compound & symmetry & case & functional & result \\
\hline
intermetallic Mg24Pt16Zn9 & R3m & - & DFT (PBEsol) & calculated band gap 0.00 eV \\
ordered Sn0.1Ge0.9 & I-4 & (310) face & r2SCAN+rVV10 & surface energy 1.21 J/m² \\
CaPtSn2 & Immm & - & r2SCAN meta-GGA & density 8.11 g/cm³; energy above competing phases 13 meV/atom; cohesive energy 4.33 eV/atom; states at Fermi level 0.34 per eV per atom \\
barium hafnium nitride BaHf6N8 & P-31m & - & r2SCAN meta-GGA & shear modulus 57 GPa; Young's modulus 147 GPa \\
calcium hafnium sulfide CaHf7S12 & C2/m & - & r2SCAN meta-GGA & volume 21.2 Å³ per atom \\
Ti7Sn16TeO48 & Fmmm & - & HSE06 hybrid DFT & calculated band gap with spin-orbit coupling 1.86 eV; density 6.22 g/cm³; energy above competing phases 57 meV/atom \\
Bi3Mn2SbSeS7 & Cm & - & r2SCAN+rVV10 & exfoliation energy 32.8 meV/Å²; exfoliation energy without the dispersion term 14.3 meV/Å² \\
zinc beryllium selenide ZnBe4Se5 & Cmc21 & - & r2SCAN meta-GGA & electronic permittivity by r2SCAN 5.74 \\
delafossite copper scandium oxide & R-3m & - & HSEsol & magnetic moment 0.00 μB per atom \\
bismuth copper oxide BiCuO3 & R3c & - & r2SCAN+U & shear modulus 61 GPa; Young's modulus 157 GPa \\
Zr6C5As2 & R-3m & - & r2SCAN meta-GGA & volume 14.5 Å³ per atom \\
Lu3AlO6 & Cmc21 & - & r2SCAN meta-GGA & formation energy -3.70 eV per atom \\
RbSiTe2 & Fmm2 & - & the study of doping limits (r2SCAN, against HSE06's band edges) & p-type doping limit above the valence-band top 0.58 eV; n-type doping limit below the conduction-band bottom 0.79 eV; lower doping limit 0.58 eV \\
intermetallic K3Pd8Hg & P3m1 & (0001) face & r2SCAN meta-GGA & surface energy 0.63 J/m² \\
barium zinc germanide Ba4Zn4Ge19 & R3 & P substituting for Ge & derived from HSE06, and from a hydrogen-like model (on r2SCAN's band mass), and from the study of a defect (r2SCAN, against HSE06's band edges) & formation energy of ionised P at the conduction-band bottom -0.34 eV \\
silver molybdenum oxide AgMoO3 & R-3c & neutral O-site vacancy & r2SCAN meta-GGA & change of the net moment by a vacancy 0.00 μB \\
yttrium copper aluminum oxide YCu3Al4O12 & Im-3 & - & B3LYP & magnetic moment 0.00 μB per atom \\
WS3 (tungsten trisulfide) & Im-3 & - & r2SCAN meta-GGA & magnetic moment 0.00 μB per atom \\
CsTa6W3Si18N36 & P-6m2 & - & r2SCAN meta-GGA & volume 13.6 Å³ per atom \\
mercury indium telluride HgIn6Te4 & P-1 & (10-2) face & r2SCAN+rVV10 & surface energy 0.43 J/m² \\
YbGaAlSe2S2 & P4 & (110) face & r2SCAN meta-GGA & surface energy 0.44 J/m² \\
Li2Ba3Cu2MgGe2SiS12 & P1 & P substituting for S & the study of a defect (r2SCAN, along one configuration coordinate) & defect's Huang-Rhys factor 7.9 \\
Co3IrSb4S4 & R3 & - & r2SCAN meta-GGA & formation energy -0.40 eV per atom \\
lanthanum magnesium silicide La4MgSi4 & Pnma & - & r2SCAN meta-GGA & magnetic moment 0.00 μB per atom \\